Crystal & System & Method & Remark & Free energy of the pre-reaction complex with respect to the isolated reactants at 25 °C [kJ/mol] & Gibbs free energy of the first transition state (Si-F bond formation and H transfer) relative to the separated reactants at 25 °C [kJ/mol] & Relative Gibbs energy of the intermediate adduct (25 °C, separated reactants taken as zero) [kJ/mol] & ΔG(TS2, Si–O cleavage + H transfer) vs. separated reactants at 25 °C [kJ/mol] & G(product complex) − G(separated reactants) at 25 °C [kJ/mol] \\
\hline
Si-O bond breaking by HF(aq) in SiO2 modeled as a Si(OSiH3)2F-OSiH3 cluster & associative pathway, 3 additional explicit waters, etchant concentration 1 mol/L & r2SCAN-D4/SMD//B3LYP-D4 & this method missed its lab check & 28.4 & 35.8 & 23.2 & 46.0 & 27.3 \\